MgZnO2 (space group Pmc21), Ir on Zn's site, an ordered alloy, with the pure elements as reservoirs by hybrid DFT (HSE06) (remark: a hybrid suits this metal reservoir poorly; not checked against measurements) → formation energy with Fermi level in mid gap 4.54 eV, most stable charge with Fermi level in mid gap 1 e, formation energy with Fermi level at valence band top (charge +3) 0.21 eV, formation energy with Fermi level at valence band top (charge +2) 0.90 eV, formation energy with Fermi level at valence band top (charge +1) 2.60 eV, formation energy with Fermi level at valence band top (charge 0) 5.51 eV